underdense amorphous InGaZnO4 of density 4.75 g/cm³, O atom (neighbours Ga at 1.83 Å (which has 4 O), Zn at 2.00 Å (4 O), In at 2.08 Å (5 O)), defect-free, quenched sample 1; r²SCAN (remark: not checked against measurements; a learned potential made the glass); initial-state O 1s core-level binding energy shift relative to the O average in the defect-free film: -0.37 eV
a-In-Zn-O (cation ratio In:Zn = 1:3), O atom (bonded to 1 In and 2 Zn; to 1 In and 3 Zn without the defect; 3.06 Å from the defect) at an O vacancy holding two H (charge +2; as one H on metal and a hydroxyl; the missing O was bonded to 3 In and 1 Zn; nearest metals Zn at 2.1 Å, In at 2.1 Å, In at 2.2 Å, In at 2.7 Å and Zn at 2.8 Å); r²SCAN (remark: not checked against measurements; a learned potential made the glass; without the cell's charged background, about 0.2 eV higher per unit of positive charge; with the core hole its sign may differ); initial-state O 1s core-level binding energy shift relative to the O average in the defect-free film: -0.09 eV; initial-state O 1s core-level binding energy shift relative to the same atom in the defect-free structure: -0.06 eV
amorphous mixed oxide of indium, gallium and zinc in the atomic proportions 2:2:1, O atom (bonded to 4 In; 2.60 Å from the defect) at interstitial H (charge -1; as a hydroxyl; nearest metals Ga at 2.3 Å, In at 2.6 Å, In at 2.7 Å, Ga at 2.7 Å and In at 2.9 Å); r²SCAN (remark: not checked against measurements; a learned potential made the glass; the structure isn't a minimum in HSE06; metals trap two of the electrons, and in HSE06 such forms are almost never as stable as charge +1; without the cell's charged background, about 0.2 eV higher per unit of positive charge; with the core hole its sign may differ); initial-state O 1s core-level binding energy shift relative to the O average in the defect-free film: -0.29 eV; initial-state O 1s core-level binding energy shift relative to the same atom in the defect-free structure: -0.05 eV
amorphous mixed oxide of indium, gallium and zinc in the atomic proportions 2:3:1, O atom (bonded to 3 In and 1 Ga; 2.52 Å from the defect) at an O vacancy holding one H (charge -1; as H on metal; the missing O was bonded to 1 In and 2 Ga; nearest metals Ga at 2.0 Å, In at 2.1 Å, Ga at 2.2 Å, Ga at 2.6 Å and Ga at 3.4 Å); r²SCAN (remark: not checked against measurements; a learned potential made the glass; it may ionize in a larger cell; metals trap two of the electrons, and in HSE06 such forms are almost never as stable as charge +1; without the cell's charged background, about 0.2 eV higher per unit of positive charge; with the core hole its sign may differ); initial-state O 1s core-level binding energy shift relative to the O average in the defect-free film: -0.15 eV; initial-state O 1s core-level binding energy shift relative to the same atom in the defect-free structure: -0.21 eV
glassy Ga2O3, O atom (bonded to 3 Ga; 3.10 Å from the defect) at an O vacancy (charge +2; the missing O was bonded to 3 Ga; nearest metals Ga at 2.1 Å, Ga at 2.1 Å, Ga at 2.3 Å, Ga at 2.7 Å and Ga at 3.1 Å); r²SCAN (remark: not checked against measurements; a learned potential made the glass; without the cell's charged background, about 0.2 eV higher per unit of positive charge; with the core hole its sign may differ); initial-state O 1s core-level binding energy shift relative to the O average in the defect-free film: 0.03 eV; initial-state O 1s core-level binding energy shift relative to the same atom in the defect-free structure: 0.10 eV
amorphous mixed oxide of indium, gallium and zinc in the atomic proportions 2:1:1, O atom (bonded to 4 In; 3.66 Å from the defect) at interstitial H (charge +1; as a hydroxyl; nearest metals Ga at 2.5 Å, Zn at 2.6 Å, In at 2.7 Å, Zn at 2.8 Å and In at 3.0 Å); r²SCAN (remark: not checked against measurements; a learned potential made the glass; includes a lasting rearrangement of the glass; without the cell's charged background, about 0.2 eV higher per unit of positive charge; with the core hole its sign may differ); initial-state O 1s core-level binding energy shift relative to the O average in the defect-free film: -0.02 eV; initial-state O 1s core-level binding energy shift relative to the same atom in the defect-free structure: 0.21 eV
amorphous mixed oxide of indium, gallium and zinc in the atomic proportions 10:1:1, O atom (bonded to 3 In; to 4 In without the defect; 2.59 Å from the defect) at interstitial H (charge -1; as a hydroxyl; nearest metals Zn at 2.5 Å, In at 2.6 Å, In at 2.7 Å, In at 3.4 Å and In at 3.6 Å); r²SCAN (remark: not checked against measurements; a learned potential made the glass; it may ionize in a larger cell; metals trap two of the electrons, and in HSE06 such forms are almost never as stable as charge +1; includes a lasting rearrangement of the glass; without the cell's charged background, about 0.2 eV higher per unit of positive charge; with the core hole its sign may differ); initial-state O 1s core-level binding energy shift relative to the O average in the defect-free film: -0.10 eV; initial-state O 1s core-level binding energy shift relative to the same atom in the defect-free structure: -0.50 eV
amorphous In-Ga oxide (In:Ga = 3:1), O atom (bonded to 2 In and 2 Ga; 2.97 Å from the defect) at an O vacancy holding two H (charge 0; as two H on metals; the missing O was bonded to 1 In and 2 Ga; nearest metals Ga at 1.8 Å, In at 2.2 Å, Ga at 2.5 Å, Ga at 2.9 Å and Ga at 3.5 Å); r²SCAN (remark: not checked against measurements; a learned potential made the glass; with the core hole its sign may differ); initial-state O 1s core-level binding energy shift relative to the O average in the defect-free film: -0.14 eV; initial-state O 1s core-level binding energy shift relative to the same atom in the defect-free structure: 0.11 eV
amorphous In-Ga-Zn oxide (In:Ga:Zn = 3:1:2), O atom (bonded to 2 In and 1 Ga; 3.44 Å from the defect) at an O vacancy (charge +2; the missing O was bonded to 1 In and 3 Zn; nearest metals Zn at 2.2 Å, In at 2.3 Å, Zn at 2.5 Å, Zn at 2.5 Å and Zn at 3.4 Å); r²SCAN (remark: not checked against measurements; a learned potential made the glass; without the cell's charged background, about 0.2 eV higher per unit of positive charge; with the core hole its sign may differ); initial-state O 1s core-level binding energy shift relative to the O average in the defect-free film: 0.41 eV; initial-state O 1s core-level binding energy shift relative to the same atom in the defect-free structure: 0.43 eV
amorphous mixed oxide of indium, gallium and zinc in the atomic proportions 1:1:2, O atom (bonded to 1 In and 3 Zn; 2.61 Å from the defect) at interstitial H (charge -1; as a hydroxyl; nearest metals Zn at 2.3 Å, In at 2.5 Å, In at 2.8 Å, Zn at 2.8 Å and Ga at 3.1 Å); r²SCAN (remark: not checked against measurements; a learned potential made the glass; it may ionize in a larger cell; metals trap two of the electrons, and in HSE06 such forms are almost never as stable as charge +1; includes a lasting rearrangement of the glass; without the cell's charged background, about 0.2 eV higher per unit of positive charge; with the core hole its sign may differ); initial-state O 1s core-level binding energy shift relative to the O average in the defect-free film: 0.02 eV; initial-state O 1s core-level binding energy shift relative to the same atom in the defect-free structure: 0.10 eV
a-In-Ga-O (cation ratio In:Ga = 1:5), O atom (bonded to 3 In and 1 Ga; 3.67 Å from the defect) at interstitial H (charge +1; as a hydroxyl; nearest metals Ga at 2.3 Å, Ga at 2.4 Å, Ga at 2.5 Å, In at 3.1 Å and In at 3.2 Å); r²SCAN (remark: not checked against measurements; a learned potential made the glass; without the cell's charged background, about 0.2 eV higher per unit of positive charge; with the core hole its sign may differ); initial-state O 1s core-level binding energy shift relative to the O average in the defect-free film: 0.13 eV; initial-state O 1s core-level binding energy shift relative to the same atom in the defect-free structure: 0.23 eV
amorphous mixed oxide of indium, gallium and zinc in the atomic proportions 1:3:2, O atom (bonded to 1 In and 2 Ga; 3.21 Å from the defect) at an O vacancy holding one H (charge -1; as H on metal; the missing O was bonded to 2 Ga and 1 Zn; nearest metals Zn at 1.9 Å, Ga at 2.0 Å, Ga at 2.7 Å, Ga at 3.2 Å and In at 3.4 Å); r²SCAN (remark: not checked against measurements; a learned potential made the glass; metals trap two of the electrons, and in HSE06 such forms are almost never as stable as charge +1; without the cell's charged background, about 0.2 eV higher per unit of positive charge; with the core hole its sign may differ); initial-state O 1s core-level binding energy shift relative to the O average in the defect-free film: -0.06 eV; initial-state O 1s core-level binding energy shift relative to the same atom in the defect-free structure: 0.03 eV
amorphous In-Ga oxide (In:Ga = 1:1), O atom (bonded to 2 In and 1 Ga; to 3 In and 1 Ga without the defect; 1.61 Å from the defect) at interstitial H (charge -1; as a hydroxyl; nearest metals Ga at 2.6 Å, In at 2.6 Å, In at 2.6 Å, In at 2.7 Å and In at 3.2 Å); r²SCAN (remark: not checked against measurements; a learned potential made the glass; it may ionize in a larger cell; metals trap two of the electrons, and in HSE06 such forms are almost never as stable as charge +1; without the cell's charged background, about 0.2 eV higher per unit of positive charge; with the core hole its sign may differ); initial-state O 1s core-level binding energy shift relative to the O average in the defect-free film: 0.06 eV; initial-state O 1s core-level binding energy shift relative to the same atom in the defect-free structure: -0.38 eV
amorphous mixed oxide of indium, gallium and zinc in the atomic proportions 1:1:4, O atom (bonded to 1 Ga and 3 Zn; 2.81 Å from the defect) at an O vacancy holding one H (charge -1; as H on metal; the missing O was bonded to 4 Zn; nearest metals Zn at 1.1 Å, Zn at 1.6 Å, Zn at 2.2 Å, Zn at 3.2 Å and Zn at 3.3 Å); r²SCAN (remark: not checked against measurements; a learned potential made the glass; metals trap two of the electrons, and in HSE06 such forms are almost never as stable as charge +1; includes a lasting rearrangement of the glass; without the cell's charged background, about 0.2 eV higher per unit of positive charge; with the core hole its sign may differ); initial-state O 1s core-level binding energy shift relative to the O average in the defect-free film: 0.20 eV; initial-state O 1s core-level binding energy shift relative to the same atom in the defect-free structure: 0.14 eV
amorphous Ga-Zn oxide (Ga:Zn = 1:1), O atom (bonded to 1 Ga and 3 Zn; 2.88 Å from the defect) at an O vacancy (charge +2; the missing O was bonded to 1 Ga and 3 Zn; nearest metals Ga at 2.5 Å, Zn at 2.6 Å, Zn at 2.7 Å, Zn at 2.8 Å and Ga at 3.6 Å); r²SCAN (remark: not checked against measurements; a learned potential made the glass; includes a lasting rearrangement of the glass; without the cell's charged background, about 0.2 eV higher per unit of positive charge; with the core hole its sign may differ); initial-state O 1s core-level binding energy shift relative to the O average in the defect-free film: 0.58 eV; initial-state O 1s core-level binding energy shift relative to the same atom in the defect-free structure: 0.47 eV
amorphous mixed oxide of indium, gallium and zinc in the atomic proportions 2:1:3, O atom (bonded to 2 In, 1 Ga and 1 Zn; 3.08 Å from the defect) at interstitial H (charge -1; as a hydroxyl; nearest metals Zn at 2.4 Å, Ga at 2.5 Å, In at 2.7 Å, In at 2.7 Å and In at 2.7 Å); r²SCAN (remark: not checked against measurements; a learned potential made the glass; metals trap two of the electrons, and in HSE06 such forms are almost never as stable as charge +1; includes a lasting rearrangement of the glass; without the cell's charged background, about 0.2 eV higher per unit of positive charge; with the core hole its sign may differ); initial-state O 1s core-level binding energy shift relative to the O average in the defect-free film: 0.53 eV; initial-state O 1s core-level binding energy shift relative to the same atom in the defect-free structure: 0.09 eV